Calculated properties

Within ωB97M-V//ωB97X-D3(BJ), the CoI(CO)$_2$⁻ + CO⁺ ion-pair channel of gas-phase CoI(CO)$_3$ under electron impact (remark: not checked against measurements; a ground state's spin is unsure; spin-contaminated) is found to have a thermochemical threshold energy at 0 K of 13.42 eV.